Formula, Space group, Functional, Calculated band gap E_g [eV]
Ti₂SnO₆, P3̄1m, DD-r2SCANH+SOC, 3.99